| Crystal | System | Method | Remark | Result |
|---|---|---|---|---|
| amorphous form of InGaZnO4 | O atom (of a hydroxyl; neighbours Ga at 1.96 Å (which has 5 O), Zn at 2.15 Å (5 O), In at 2.63 Å (4 O); H at 0.965 Å; 0.97 Å from the defect) at interstitial H (charge -1; as a hydroxyl; nearest metals Ga at 2.5 Å, Zn at 2.7 Å, In at 3.0 Å, In at 3.2 Å and Zn at 3.6 Å) | HSE06 on r2SCAN geometries | such values missed their lab check; a learned potential made the glass; metals trap two of the electrons, and in HSE06 such forms are almost never as stable as charge +1; includes a lasting rearrangement of the glass | electric quadrupole coupling constant C_Q of the O-17 nucleus -7.53 MHz; quadrupolar asymmetry parameter ηQ 0.61 |
| amorphous In-Ga-Zn oxide (In:Ga:Zn = 5:1:3) | O atom (bonded to 3 In and 1 Zn; 2.56 Å from the defect) (the lower in coupling of 2 such) at interstitial H (charge -1; as H on metal; nearest metals In at 1.9 Å, In at 1.9 Å, In at 2.5 Å, In at 2.8 Å and Zn at 3.3 Å) | r2SCAN | such values missed their lab check; a learned potential made the glass; usually not the lowest form at this charge | electric quadrupole coupling constant C_Q of the O-17 nucleus 1.28 MHz; quadrupolar asymmetry parameter ηQ 0.56 |
| amorphous Ga2O3 | O atom (bonded to 3 Ga; 3.03 Å from the defect) at interstitial H (charge +1; as a hydroxyl; nearest metals Ga at 2.4 Å, Ga at 2.5 Å, Ga at 2.5 Å, Ga at 2.7 Å and Ga at 2.8 Å) | LAK on r2SCAN geometries | such values missed their lab check; a learned potential made the glass | electric quadrupole coupling constant C_Q of the O-17 nucleus 5.33 MHz |